Simulation summary

| Crystal | Space group | expt. | Method | Formation energy [eV atom⁻¹] |
|---|---|---|---|---|
| As1 P1 Rb2 Si1 | No. 46 | - | hybrid DFT (HSE06) | -0.52 |
| Cu1 Se1 | No. 12 | Cu1 Se1 (α, P63/mmc): formation enthalpy = -39.5 kJ/mol (298.15 K, direct synthesis calorimetry) | DFT (r2SCAN) | -0.13 |